Compound  Space group  Case  Theory  Remark  E_vac − E_F [eV]
NiFe3Mn (11-20) surface  R3m  6.1 Å thick  PBEsol  doubtful  4.19
Zr2MoGe2  P4/mbm  (100) surface, 10.2 Å film  HSE06  -  3.96
ZnIrTaMg (110) surface  F-43m  13.3 Å thick  LDA  -  4.57
Ti3Ni  -  (001) film, about 8 Å thick, with Cu for the outermost Ni  r2SCAN  -  4.00